Computed values

Calculations on RhCl(CO)(a) → RhCl(a) + CO(a) on nitrogen-precovered rhodium (111) at 6.0 N nm⁻² (1.01 nm² cell) with rev-vdW-DF2 (remark: this method missed its lab check on clean surfaces' barriers; the layer has a lower arrangement that the search missed; the barrier may be too high, as the path starts above the reactants' lowest state; the layer rearranges into a higher form than its reference, and a lower one may exist) yield an activation energy from the adsorbed reactant of 0.72 eV, an activation barrier for the back reaction starting from separately adsorbed products of 0.77 eV and a change in transition-state energy from the clean surface, with both energies relative to the gas of 0.93 eV.

With r2SCAN+rVV10//rev-vdW-DF2, we obtain for the decomposition of N2O* to NO* + N* on the (0001) surface of ruthenium precovered with ethylbenzene at 1.3 molecules per square nanometer (1.59 nm² cell, PhEt: ethylbenzene) (remark: the same calculation in rev-vdW-DF2 missed its lab check on clean surfaces' barriers) an activation energy from the adsorbed reactant of 0.14 eV, an activation barrier for the back reaction starting from separately adsorbed products of 2.37 eV and a transition-state energy relative to the gas-phase reactant of -1.53 eV.